grain boundary diffusion of Ti along the Σ5 (210)[001] symmetric tilt grain boundary in fcc Rh | PBEsol (remark: the same calculation in r2SCAN missed its lab check) | energy of the substitutional Ti above the most stable state of Ti there: 0.00 eV | energy of the pair of substitutional Ti and a vacancy on Rh sites above the most stable state of Ti there: 1.02 eV | energy of the Ti interstitial or interstitialcy above the most stable state of Ti there: 1.09 eV